First-principles data

| Formula | Space group | Case | Theory | Result |
|---|---|---|---|---|
| Sn2RuTi6 | P-62m, no. 189 | Sn-119 Moessbauer spectrometry | r²SCAN | δ(Sn) relative to CaSnO3 or SnO2 1.72 mm/s; Sn Mössbauer ΔEQ -1.59 mm/s; Vzz at the Sn nucleus 19.1 ×10²¹ V/m²; quadrupole asymmetry parameter for tin 0.00 |
| Al9Rh4Sc11 | Cmmm, no. 65 | - | r²SCAN | Sc–Rh nearest-neighbor distance 2.60 Å; Rh–Al nearest-neighbor distance 2.74 Å; Sc–Al nearest-neighbor distance 2.93 Å |